Calculated properties

We ran rev-vdW-DF2 on CH2C(O)CCHCHC adsorbed on Pt(111) and found that its shortest adsorbate-to-substrate C–Pt bond distance is 1.94 angstrom, its longest intra-adsorbate C-C bond length is 1.51 angstrom and its internal C-O bond length of the adsorbate is 1.22 angstrom.